LiIrO3 (space group Pmma, orthorhombic), spin-restricted by DFT-r2SCAN -> volume 10.3 Å³/atom
ZrNi4Au (space group F-43m, cubic) by DFT-r2SCAN -> formation energy -0.43 eV/atom
SrCu4In2 (space group I4/mcm, tetragonal) by RPBE (remark: +2.77 eV on another face) -> adsorption energy of C by RPBE 3.60 eV
AgTe2 (space group Pa-3), (210) surface by r2SCAN+rVV10 -> work function 5.07 eV